[MS-PBEl] Mg4ScZn5 (P4/mmm): calculated band gap = 0.00 eV
[optB86b-vdW] tetragonal YGeS (P4/nmm): calculated band gap = 0.00 eV
[SCAN+rVV10] tetragonal intermetallic Ir₄Cu(101) slab (I4/m), slab thickness = 6.4 Å: calculated band gap = 0.00 eV
[HSE06 hybrid DFT] trigonal SrAl₂Ge₂O₈(11-20) slab (P-3), slab thickness = 8.0 Å: calculated band gap = 3.37 eV
[HSE06+D3] monoclinic CaBiBS₄ (C2/m), free-standing 2D crystal, 1 monolayer: calculated band gap = 3.23 eV
[DFT (PBEsol)] ScZr2In3 (Cmmm), (010) surface, 13.3 Å film: calculated band gap = 0.00 eV
[PBEsol+DMFT] Pd3In (P63/mmc), (0001) surface, 6.8 Å film: calculated band gap = 0.00 eV
[HSE12] ZrTi4Ir (C2/m), (010) surface, 4.5 Å film: calculated band gap = 0.00 eV
[HSE06 hybrid DFT] orthorhombic zirconium platinum germanide ZrPtGe(010) slab (Pnma), slab thickness = 5.9 Å: calculated band gap = 0.00 eV
[r2SCAN meta-GGA] orthorhombic intermetallic SrMgIn₃ (F222): calculated band gap = 0.00 eV
[DD-r2SCANH] monoclinic lanthanum bismuth scandium oxide LaBi₂Sc₃O₉ (Cm): calculated band gap = 3.69 eV
[MS-B86bl] B19 WIr (Pmma): calculated band gap = 0.00 eV
[HSEsol] orthorhombic calcium tin selenide Ca₂SnSe₄(010) slab (Pbam), slab thickness = 17.5 Å: calculated band gap = 1.14 eV
[DFT (PBEsol)] intermetallic SrPd₅Bi₂, slab model of the (001) surface, roughly 12 angstroms thick, using the ordered phase's crystallographic axes: calculated band gap = 0.00 eV
[HISS] monoclinic barium strontium oxide BaSr₄O₅(010) slab (C2/m), slab thickness = 7.3 Å: calculated band gap = 3.28 eV
[WC] cubic intermetallic ZrTiFe₄Zn₄₀ (F-43m): calculated band gap = 0.00 eV
[DFT (PBEsol)] HfW2TiO8 (Immm), (001) surface, 10.3 Å film: calculated band gap = 0.00 eV
[r2SCAN meta-GGA] hexagonal intermetallic Zr₃Ru₂NiGa₃(10-10) slab (P-62m), slab thickness = 18.4 Å: calculated band gap = 0.00 eV
[HISS] Y₃PTe₂, slab model of the (10-10) surface, roughly 11 angstroms thick, using the ordered phase's crystallographic axes: calculated band gap = 0.00 eV
[HISS] tetragonal Tl₂HgGeTe₄(100) slab (I-42m), slab thickness = 4.2 Å: calculated band gap = 1.27 eV
[HSE06 hybrid DFT] CrCu8 (I4/mmm), (100) surface, 7.6 Å film: calculated band gap = 0.00 eV
[r2SCAN meta-GGA] Cd2Hg3Se2TeS2 (Pm): calculated band gap = 0.00 eV
[r2SCAN meta-GGA] orthorhombic gallium aluminum phosphide Ga₃Al₂P₅(100) slab (Imm2), slab thickness = 3.9 Å: calculated band gap = 2.40 eV
[HSE06 hybrid DFT] monoclinic intermetallic Ta₄Mo₃(100) slab (C2/m), slab thickness = 10.1 Å: calculated band gap = 0.00 eV
[SG4] tetragonal zirconium silicide Zr₃Si₂ (P4/mbm): calculated band gap = 0.00 eV
[HSE06 hybrid DFT] Sr2MgIn2 (P4/mbm): calculated band gap = 0.00 eV
[HSE06 hybrid DFT] orthorhombic intermetallic Ti₅In(100) slab (Cmmm), slab thickness = 8.2 Å: calculated band gap = 0.00 eV
[DFT (PBEsol)] tetragonal barium titanium nickel arsenide BaTiNiAs₂(100) slab (I-4m2), slab thickness = 8.0 Å: calculated band gap = 0.00 eV
[DFT (PBEsol)] Nb3As2P (Imm2), (010) surface, 15.2 Å film: calculated band gap = 0.00 eV
[r2SCAN meta-GGA] Ta8Nb5 (P-1), (100) surface, 15.7 Å film: calculated band gap = 0.00 eV
[HSE06 hybrid DFT] Cu2CdSiS2Te2 (Fmm2), (110) surface, 11.5 Å film: calculated band gap = 2.10 eV
[r2SCAN meta-GGA] tetragonal vanadium niobium tantalum carbide V₂NbTa₂C₅ (I4/mmm): calculated band gap = 0.00 eV